Simulation summary

At the r2SCAN level, monoclinic NaSr7Ti4V4N16 [Cm] (no spin) shows a theoretical density of 4.66 g/cm³, a cohesive energy E_c of 5.38 eV per atom and a total density of states (TDOS) at E_F of 0.106 per eV per atom.